Simulation summary

Crystal & Space group & Case & Functional & Defect formation energy of the +1 charge state for E$_F$ at the valence band edge [eV] & Defect formation energy of the 0 charge state for E$_F$ at the valence band edge [eV] & Defect formation energy of the -1 charge state for E$_F$ at the valence band edge [eV] \\
\hline
C4H8Li2O8 & P-1 & F on O's site, site 2i at 0.34 0.23 0.47, in equilibrium with the phases into which the crystal would decompose & r2SCAN+rVV10 with HSE06 band edges & -1.88 & 1.82 & 6.07 \\